Simulation summary

compound & symmetry & functional & formation energy [eV per atom] \\
\hline
Ir4Ge3As2Se3 & P1, triclinic & r²SCAN+rVV10 & -0.5 \\